Calculated properties

Task: estimate the r²SCAN+rVV10 result for CoPtCu2Au7O2 [P3m1].
Answer: volumetric mass density 15.93 g cm⁻³, E_hull (compound itself excluded from the hull) 40 meV per atom, cohesive energy per atom 4.32 eV atom⁻¹ and density of states at the Fermi level 0.25 per eV per atom

Q: What does r²SCAN+rVV10 give for Be4B [P4/mcc]?
A: The computed energy band gap is 0.00 eV.